[MS-PBEl] Al4 Co2 Pt1 Ru1 (space group C2/m), Zn replacing Co (Zn_Co), 1 of 8 replaced: electronic DOS in a window of about ±0.4 eV centered on the Fermi energy = 0.247 states/eV per atom, spin polarization ratio near the Fermi energy = 15.37 %, net spin magnetization integrated over the cell = 2.185 μB, maximum site-projected spin moment = 0.834 μB
[r2SCAN meta-GGA] Ni3AgIn2 (space group P-6m2), Zn substituting for In (6-fold site), 1 in 12: electronic DOS in a window of about ±0.4 eV centered on the Fermi energy = 0.745 states/eV per atom
[r2SCAN meta-GGA] Mo1 Rh2 Zr3 (space group P4/mmm), neutral Mo-on-Zr antisite (Mo_Zr) (8-fold site), 24-atom host supercell: electronic DOS in a window of about ±0.4 eV centered on the Fermi energy = 0.826 states/eV per atom
[optPBE-vdW] Mo2 Ti2 V1 (space group R-3m), Hf replacing Ti (Hf_Ti), 1 of 14 replaced: electronic DOS in a window of about ±0.4 eV centered on the Fermi energy = 1.240 states/eV per atom